Ir9CoNb2 in P4/mmm, tetragonal; DFT-r2SCAN; formation energy: -0.4 eV/atom